DFT results

WC run on ordered Hf0.25Zr0.75O2 in Amm2, No. 38, neutral V_Zr center (site 1 of 2), pure-element reservoirs, 24-atom supercell (remark: doubtful: it includes the strain energy of another functional's geometry) finished: formation energy = 16.50 eV